Computed values

1. NpOsPt (R3m, No. 160): DFT (PBE) largest atom-resolved magnetic moment 3.59 Bohr magnetons, magnetisation μ_0M 0.74 T, absolute value of the spin polarization at E_F 75 %, energy of the lowest non-ferromagnetic order relative to the ferromagnetic state 6 meV per magnetic atom
2. Al3CrO6 (R-3): r²SCAN+U largest atom-resolved magnetic moment 2.39 Bohr magnetons, magnetisation μ_0M 0.00 T, energy of the lowest non-ferromagnetic order relative to the ferromagnetic state -97 meV per magnetic atom